CuAgCl8 in C2 by SOGGA11 (remark: doubtful: it includes the strain energy of another functional's geometry) => formation energy per atom -0.03 eV atom⁻¹
ilmenite-type magnesium metastannate in R-3 by DFT (PBEsol) => formation energy per atom -2.20 eV atom⁻¹
ordered Mg0.4Cd0.4Zn0.2S in Cm by vdW-DF3-opt2 (remark: doubtful: it includes the strain energy of another functional's geometry) => formation energy per atom -1.08 eV atom⁻¹
TiK2Br4I2 in C2/m by PET-OMat-S (machine-learned potential) => formation energy per atom -1.47 eV atom⁻¹
ZrTi2C3 in I4/mmm by PET-OMat-S (machine-learned potential) => formation energy per atom -0.81 eV atom⁻¹
Ga5NPAs3 in Cm by SG4 (remark: doubtful: it includes the strain energy of another functional's geometry) => formation energy per atom -0.23 eV atom⁻¹
WSTe in F-43m by SCAN+rVV10 (remark: doubtful: it includes the strain energy of another functional's geometry) => formation energy per atom -0.39 eV atom⁻¹
VPt3Zn2 in P4/mmm by HSE06 hybrid DFT (remark: doubtful: it includes the strain energy of another functional's geometry) => formation energy per atom -0.68 eV atom⁻¹
CrNb5 in Cmmm by MACE-MPA-0 (machine-learned potential) => formation energy per atom 0.04 eV atom⁻¹
TaSe2 (tantalum diselenide) in C2/m by rVV10 => formation energy per atom -0.73 eV atom⁻¹
spinel magnesium orthogermanate by HSE06 hybrid DFT => formation energy per atom -2.48 eV atom⁻¹
Rb2Li2ThO4 in C2/m by MACE-MPA-0 (machine-learned potential) => formation energy per atom -2.40 eV atom⁻¹